First-principles data

TiO2 (anatase), (112)-oriented film under 0% biaxial strain, space group I41/amd by DFT-PBEsol (remark: not checked against measurements) => elastic strain energy relative to the stress-free state 0.0 meV per formula unit, average in-plane stress (tensile positive) 0.0 GPa
RP-phase Sr2HfO4, (001)-oriented film under 0% biaxial strain, space group P42/ncm by DFT-PBEsol (remark: not checked against measurements) => elastic strain energy relative to the stress-free state 0.0 meV per formula unit, average in-plane stress (tensile positive) 0.0 GPa
Al-substituted rutile TiO2 (8-f.u. supercell, 2 Al_Ti, 1 oxygen vacancy), most stable candidate in the search, +1% biaxially strained (100) layer with P1 symmetry by DFT (LDA) (remark: not checked against measurements) => elastic strain energy relative to the stress-free state 5.5 meV per formula unit, average in-plane stress (tensile positive) 2.9 GPa
RP-phase Ba3Zr2O7, (001) film at +2% biaxial strain, space group Cmcm by DFT (LDA) (remark: not checked against measurements; its symmetry isn't settled) => elastic strain energy relative to the stress-free state 127.8 meV per formula unit, average in-plane stress (tensile positive) 5.3 GPa
Ruddlesden-Popper Sr3Zr2O7, (001) film at +2% biaxial strain, space group Cmc21 by DFT-PBEsol (remark: not checked against measurements) => elastic strain energy relative to the stress-free state 93.3 meV per formula unit, average in-plane stress (tensile positive) 4.2 GPa
Al-substituted rutile TiO2 (16-f.u. supercell, 2 Al_Ti, 1 oxygen vacancy), lowest arrangement found, (001) film at -2% biaxial strain, space group Fmm2 by r2SCAN+rVV10 (remark: not checked against measurements; the rutile cell can't hold a distortion that may lower it) => elastic strain energy relative to the stress-free state 26.5 meV per formula unit, average in-plane stress (tensile positive) -7.2 GPa
Ba-substituted perovskite SrTiO3 (4 Ba on Sr sites per 8 formula units), one quasi-random cell, (001) film at +1% biaxial strain, space group Ama2 by DFT (LDA) (remark: not checked against measurements; for one orientation of the dopants) => elastic strain energy relative to the stress-free state 8.8 meV per formula unit, average in-plane stress (tensile positive) 2.3 GPa
perovskite BaTiO3, (001) film clamped to the lattice of SrMoO3, space group Cm by DFT-PBEsol (remark: not checked against measurements) => elastic strain energy relative to the stress-free state 4.2 meV per formula unit, average in-plane stress (tensile positive) -1.2 GPa, epitaxial strain (biaxial, positive if tensile) -0.98 %
CaZrO3 with the perovskite structure, (111)-oriented film under 0% biaxial strain, space group P21/c by r2SCAN+rVV10 (remark: not checked against measurements) => elastic strain energy relative to the stress-free state 12.1 meV per formula unit, average in-plane stress (tensile positive) 1.6 GPa
Al-substituted rutile TiO2 (16-f.u. supercell, 2 Al_Ti, 1 oxygen vacancy), lowest arrangement found, (101) film strained 50% of the way to the lattice of SnO2, space group P1 by r2SCAN+rVV10 (remark: not checked against measurements; the rutile cell can't hold a distortion that may lower it; for one orientation of the dopants) => elastic strain energy relative to the stress-free state 34.7 meV per formula unit, average in-plane stress (tensile positive) 7.1 GPa, in-plane strain imposed via the basal lattice parameter (positive = tensile) 1.96 %, in-plane strain εc imposed through lattice constant c (tensile > 0) 4.43 %
rutile-phase TiO2, (001) film coherently strained to MoO2, space group I-4 by r2SCAN+rVV10 (remark: not checked against measurements) => elastic strain energy relative to the stress-free state 168.7 meV per formula unit, average in-plane stress (tensile positive) 10.9 GPa, epitaxial strain (biaxial, positive if tensile) 5.76 %
rutile TiO2 supercell (8 formula units) containing 1 interstitial H plus 1 Al substituting for Ti, (110) epilayer commensurately strained on IrO2, most stable atomic arrangement identified, sp. gr. P1 by DFT (LDA) (remark: not checked against measurements) => elastic strain energy relative to the stress-free state 159.7 meV per formula unit, average in-plane stress (tensile positive) 8.3 GPa, in-plane strain imposed via the basal lattice parameter (positive = tensile) -2.19 %, in-plane strain εc imposed through lattice constant c (tensile > 0) 7.76 %
CaTiO3 with the perovskite structure, (001) film at +3% biaxial strain, space group Pmn21 by DFT (LDA) (remark: not checked against measurements) => elastic strain energy relative to the stress-free state 97.3 meV per formula unit, average in-plane stress (tensile positive) 8.2 GPa
rock-salt-structured MgO with Mg-site Be substitution (2 in 16 f.u.), one quasi-random cell, (001) film at 0% biaxial strain, space group Cm by DFT-PBEsol (remark: not checked against measurements) => elastic strain energy relative to the stress-free state 0.0 meV per formula unit, average in-plane stress (tensile positive) 0.0 GPa
Ca-substituted perovskite SrTiO3 (4 Ca on Sr sites per 8 formula units), one special quasirandom structure, (110) epitaxial film, biaxial misfit strain +2%, P1 by DFT (LDA) (remark: not checked against measurements; the perovskite cell's tilts and polarity may come from its cation order; for one orientation of the dopants) => elastic strain energy relative to the stress-free state 55.7 meV per formula unit
TiO2:Zr (rutile, 1 Zr_Ti in 8 f.u.), film of Cm symmetry, (110) orientation, epitaxially clamped to MoO2 by r2SCAN+rVV10 (remark: not checked against measurements; for one orientation of the dopants) => elastic strain energy relative to the stress-free state 234.3 meV per formula unit, average in-plane stress (tensile positive) -14.0 GPa, in-plane strain imposed via the basal lattice parameter (positive = tensile) 4.81 %, in-plane strain εc imposed through lattice constant c (tensile > 0) -7.07 %
TiO2:Hf (rutile, 1 Hf_Ti in 8 f.u.), pseudomorphic (101) film on SnO2, P1 symmetry by DFT-PBEsol (remark: not checked against measurements; for one orientation of the dopants) => elastic strain energy relative to the stress-free state 78.6 meV per formula unit, average in-plane stress (tensile positive) 8.6 GPa, in-plane strain imposed via the basal lattice parameter (positive = tensile) 2.98 %, in-plane strain εc imposed through lattice constant c (tensile > 0) 7.89 %
TiO2:Ge (rutile, 1 Ge_Ti in 8 f.u.), film of Cm symmetry, (110) orientation, epitaxially clamped to MoO2 by DFT (LDA) (remark: not checked against measurements; for one orientation of the dopants) => elastic strain energy relative to the stress-free state 165.8 meV per formula unit, average in-plane stress (tensile positive) -6.3 GPa, in-plane strain imposed via the basal lattice parameter (positive = tensile) 6.21 %, in-plane strain εc imposed through lattice constant c (tensile > 0) -5.42 %
rutile TiO2 with 1 Zr for Ti in 8 formula units, (110) film clamped to the lattice of IrO2, space group P1 by DFT (LDA) (remark: not checked against measurements; for one orientation of the dopants) => elastic strain energy relative to the stress-free state 124.2 meV per formula unit, average in-plane stress (tensile positive) 4.8 GPa, in-plane strain imposed via the basal lattice parameter (positive = tensile) -3.26 %, in-plane strain εc imposed through lattice constant c (tensile > 0) 6.06 %
Hf-substituted perovskite SrTiO3 (1 Hf on Ti sites per 4 formula units), (110) film, -2% epitaxial strain, P1 structure by DFT-PBEsol (remark: not checked against measurements; for one orientation of the dopants) => elastic strain energy relative to the stress-free state 57.2 meV per formula unit, average in-plane stress (tensile positive) -6.7 GPa
LaLuO3 with the perovskite structure, (001)-oriented film under -2% biaxial strain, space group P21/m by r2SCAN+rVV10 (remark: not checked against measurements) => elastic strain energy relative to the stress-free state 52.6 meV per formula unit, average in-plane stress (tensile positive) -5.9 GPa
rutile-phase TiO2, (001)-oriented film strained by 50% of its lattice mismatch with SnO2, I-4 phase by DFT (LDA) (remark: not checked against measurements; its symmetry isn't settled) => elastic strain energy relative to the stress-free state 26.1 meV per formula unit, average in-plane stress (tensile positive) 6.7 GPa, epitaxial strain (biaxial, positive if tensile) 1.90 %
rock-salt-structured MgO with Mg-site Be substitution (2 in 16 f.u.), coherent (111) epilayer on NbN, single SQS cell with P1 symmetry by DFT-PBEsol (remark: not checked against measurements) => elastic strain energy relative to the stress-free state 71.9 meV per formula unit, average in-plane stress (tensile positive) 12.5 GPa, epitaxial strain (biaxial, positive if tensile) 4.58 %
RP-phase Ba2ZrO4, (001)-oriented film under -2% biaxial strain, space group I4/mmm by DFT-PBEsol (remark: not checked against measurements; its symmetry isn't settled) => elastic strain energy relative to the stress-free state 71.3 meV per formula unit, average in-plane stress (tensile positive) -5.2 GPa
CaHfO3 with the perovskite structure, (001)-oriented film under -3% biaxial strain, space group P21/m by r2SCAN+rVV10 (remark: not checked against measurements) => elastic strain energy relative to the stress-free state 131.6 meV per formula unit, average in-plane stress (tensile positive) -11.5 GPa
Al-substituted rutile TiO2 (8-f.u. supercell, 2 Al_Ti, 1 oxygen vacancy), (110) epilayer commensurately strained on MoO2, most stable atomic arrangement identified, sp. gr. P1 by DFT-PBEsol (remark: not checked against measurements) => elastic strain energy relative to the stress-free state 170.6 meV per formula unit, average in-plane stress (tensile positive) -5.7 GPa, in-plane strain imposed via the basal lattice parameter (positive = tensile) 6.54 %, in-plane strain εc imposed through lattice constant c (tensile > 0) -5.91 %
SrSnO3 with the perovskite structure, biaxially strained (001) film, ε = +2%, Pnma structure by DFT-PBEsol (remark: not checked against measurements) => elastic strain energy relative to the stress-free state 42.2 meV per formula unit, average in-plane stress (tensile positive) 5.2 GPa
TiO2:Sn (rutile, 1 Sn_Ti in 8 f.u.), film of Cm symmetry, (110) orientation, epitaxially clamped to SnO2 by DFT-PBEsol (remark: not checked against measurements) => elastic strain energy relative to the stress-free state 216.1 meV per formula unit, average in-plane stress (tensile positive) 14.2 GPa, in-plane strain imposed via the basal lattice parameter (positive = tensile) 3.17 %, in-plane strain εc imposed through lattice constant c (tensile > 0) 7.99 %
perovskite SrTiO3:La,Al (1 La_Sr + 1 Al_Ti per 4 f.u.), (001) epilayer commensurately strained on SrMoO3, most stable atomic arrangement identified, sp. gr. P1 by DFT (LDA) (remark: not checked against measurements; for one orientation of the dopants) => elastic strain energy relative to the stress-free state 79.3 meV per formula unit, average in-plane stress (tensile positive) 7.7 GPa, epitaxial strain (biaxial, positive if tensile) 2.45 %
8-formula-unit anatase TiO2 supercell with 1 Si substituted for Ti, (001)-oriented film under +2% biaxial strain, space group P-42m by DFT (LDA) (remark: not checked against measurements) => elastic strain energy relative to the stress-free state 26.1 meV per formula unit, average in-plane stress (tensile positive) 6.5 GPa
SrTiO3 with the perovskite structure, (001) film coherently strained to CaRuO3, space group I4cm by DFT-PBEsol (remark: not checked against measurements) => elastic strain energy relative to the stress-free state 38.3 meV per formula unit, average in-plane stress (tensile positive) -5.6 GPa, epitaxial strain (biaxial, positive if tensile) -2.17 %
Al-substituted rutile TiO2 (8-f.u. supercell, 2 Al_Ti, 1 oxygen vacancy), (101) epilayer commensurately strained on IrO2, most stable atomic arrangement identified, sp. gr. P1 by DFT-PBEsol (remark: not checked against measurements) => elastic strain energy relative to the stress-free state 3.7 meV per formula unit, average in-plane stress (tensile positive) -0.6 GPa, in-plane strain imposed via the basal lattice parameter (positive = tensile) -1.66 %, in-plane strain εc imposed through lattice constant c (tensile > 0) 7.02 %